Computed values

crystal & system & functional & remark & result \\
\hline
α-cristobalite SiO$_{2}$(101) at a coverage of 4.9 NH$_{2}$ nm⁻² & band of the Si-N stretch of NH2 bonded to Si (mixed with the motion of the slab's own bonds; one mode per cell) at the reacting site before the step N-H* + SiMe3(NMe2) → N-SiMe3* + HNMe2, cell covering 1.6 square nanometres & PBEsol & not checked against measurements; one of several forms of this termination; rough, from few k-points & infrared intensity per cell, sum of the two in-plane polarizations 38 km/mol \\
H/Si(001)-(2×1) (fully covered apart from the reacting sites) & band of the Ge-Si stretch of SiH3 bonded to Ge (one mode per cell) at the reacting site after the step SiH4(g) → SiH3* + H* (at the two atoms of one dimer (bare Ge and bare Ge)), cell covering 2.4 square nanometres & r²SCAN+rVV10 & not checked against measurements; this method's intensities are noisy on Si and Ge, and weak ones by twofold or more; the product may have lower forms & infrared intensity per cell for polarization perpendicular to the surface 0.0 km/mol \\